DFT results

- Al3PAs2 (#186): PET-OMAD-S+D3(BJ) (machine-learned potential) (remark: without LO-TO splitting) top zone-centre optical mode 452 1/cm